* SrMg2Ga2N4 (P4/m): r2SCAN volume 12.8 Å^3/atom
* orthorhombic CsBiWO6 (No. 74): r2SCAN+U volume 16.4 Å^3/atom
* orthorhombic Sc2Ti19Al39 (No. 47): r2SCAN volume 16.0 Å^3/atom
* CuAu-ordered GaAlAs2 (P-4m2): HSE06 volume 22.9 Å^3/atom
* CsH2S3 (P1): r2SCAN+rVV10 volume 25.5 Å^3/atom
* trigonal CsPt3In4Ga2 (No. 156): r2SCAN+rVV10 volume 24.4 Å^3/atom
* triclinic Si6O5(PO4)5 (No. 1): r2SCAN volume 12.2 Å^3/atom
* Zn8Ge3SiO16 (P-4m2): HSEsol volume 9.9 Å^3/atom
* Cd2GeTe4 (P-42m): r2SCAN+rVV10 volume 33.9 Å^3/atom
* ScGa3N4 (Cmcm): HSE06 volume 12.6 Å^3/atom
* hexagonal Th2CuAu3 (No. 191): r2SCAN volume 22.1 Å^3/atom
* orthorhombic Al6Mo8ReN18 (No. 38): r2SCAN volume 9.7 Å^3/atom